Simulation summary

K4BN2Cl in P21/m was studied in r2SCAN meta-GGA, where its volume equals 24 Å3/atom.
Within r2SCAN meta-GGA, ZrB3 in Pmma is found to have a volume of 10 Å3/atom.
Within r2SCAN+U, GaVO3 in C2/m is found to have a volume of 10 Å3/atom.
Within r2SCAN+rVV10, Sb4As2Te3 in P3m1 is found to have a volume of 29 Å3/atom.
VGaSi2 in Immm was studied in r2SCAN meta-GGA, where its volume equals 14 Å3/atom.
Be2Al6O11 in P21 was studied in r2SCAN meta-GGA, where its volume equals 8 Å3/atom.
Ti2Au5As2 in Cmcm was studied in r2SCAN+rVV10, where its volume equals 17 Å3/atom.
Within r2SCAN meta-GGA, TaPtCu in Pnma is found to have a volume of 15 Å3/atom.